Crystal & Space group & Method & Net moment [μB/atom] \\
\hline
PbAl$_{2}$O$_{4}$ & Ama2 & DFT-r2SCAN & 0.00 \\